Computed values

NaCaSb (Pnma) | a calculation of effective masses (r²SCAN on HSE06+D3's structure, without spin-orbit coupling) | lowest hole effective mass in any crystal direction 0.27 m0 | hole effective mass in the heaviest direction 1.16 m0 | separation ΔE between the top valence band and the next lower band at the hole band edge 0.08 eV | minimum energy separation to the next conduction band for states near the CBM 0.00 eV | minimum splitting between the top two valence bands near the VBM 0.02 eV | larger of mean m_e* and mean m_h* at the r²SCAN level 0.68 m0
rock-salt CdS (Fm-3m) | a calculation of effective masses (r²SCAN on HSE06's structure, without spin-orbit coupling) | lowest hole effective mass in any crystal direction 0.52 m0 | hole effective mass in the heaviest direction 0.52 m0 | separation ΔE between the top valence band and the next lower band at the hole band edge 0.00 eV | minimum energy separation to the next conduction band for states near the CBM 5.00 eV | min[E_VB1(k) − E_VB2(k)] for the top two valence bands near the VBM (r2SCAN) 0.00 eV; vs observed: CdS (P63mc): hole mass = 0.8 m_e (300 K)
O3 Pb2 Rb2 (R-3m, rhombohedral) | a calculation of effective masses (r²SCAN on HSE06's structure, without spin-orbit coupling) | lowest hole effective mass in any crystal direction 0.35 m0 | hole effective mass in the heaviest direction 0.48 m0 | m*_DOS,h 0.36 m0 | separation ΔE between the top valence band and the next lower band at the hole band edge 1.30 eV | minimum splitting between the top two valence bands near the VBM 1.21 eV
Al1 Na1 Se2 (I-42d, tetragonal) | a calculation of effective masses (r²SCAN on HSE06's structure, without spin-orbit coupling) | lowest hole effective mass in any crystal direction 0.71 m0 | hole effective mass in the heaviest direction 1.58 m0 | separation ΔE between the top valence band and the next lower band at the hole band edge 0.37 eV | minimum energy separation to the next conduction band for states near the CBM 0.64 eV | min[E_VB1(k) − E_VB2(k)] for the top two valence bands near the VBM (r2SCAN) 0.29 eV